{"formula": "gaseous CuF(vtms)", "case": "name: fluoro(vinyltrimethylsilane)copper", "xc": "ωB97X-D3(BJ)", "Cu-F distance [Å]": 1.777, "shortest Cu-C distance (center to ligand) [Å]": 2.021, "longest Cu-C distance (center to ligand) [Å]": 2.044, "F-Cu-vtms angle [degrees]": 176}